First-principles data

When the reaction SiH2Cl* → SiH2* + Cl* on Ir(111) is calculated with rev-vdW-DF2 (remark: not checked against measurements), the reaction energy (each species adsorbed separately) is -0.25 eV.